First-principles data

O solute at the fcc Ir Σ3 (111)[1-10] STGB (coherent twin) (occupying Ir lattice sites, 3.12 solutes per nm²) was studied in r²SCAN + Landauer transport (remark: this method missed its lab check on pure metals' clean boundaries; may not be converged), where its excess specific resistance relative to the clean boundary equals 0.295 fΩ m², its area-normalized resistance equals 0.392 fΩ m², its ⟨R⟩, average electron reflection probability equals 42.6 % and its Landauer conductance per unit cross-sectional area equals 1.084 ×10¹⁵ S/m². the Ni-decorated Σ9 (114)[1-10] symmetric tilt grain boundary in fcc Rh (occupying Rh lattice sites, 0.82 solutes per nm²) was studied in r²SCAN + Landauer transport (remark: this method missed its lab check on pure metals' clean boundaries; what a magnetic solute adds depends strongly on the functional; the functionals differ on the solute's moment; may not be converged), where its excess specific resistance relative to the clean boundary equals 0.004 fΩ m², its area-normalized resistance equals 0.414 fΩ m², its ⟨R⟩, average electron reflection probability equals 49.6 % and its Landauer conductance per unit cross-sectional area equals 1.198 ×10¹⁵ S/m².